At the r²SCAN level, BaTiAsPO₈ (P3, No. 143) shows a strong-absorption onset (α = 10 μm⁻¹) of 3.625 eV, a 589 nm reflectivity of 11.07 %, a refractive index at 589 nm of 1.997, an extinction coefficient at 589 nm of 0.000, a refractive index at 193 nm of 1.942 and an extinction coefficient at 193 nm of 0.544.
At the HSE06 level, Co₃RhAs₄S₄ (R3, No. 146) shows a strong-absorption onset (α = 10 μm⁻¹) of 2.370 eV, a 589 nm reflectivity of 39.69 %, a refractive index at 589 nm of 4.405, an extinction coefficient at 589 nm of 0.049, a refractive index at 193 nm of 2.121 and an extinction coefficient at 193 nm of 2.507.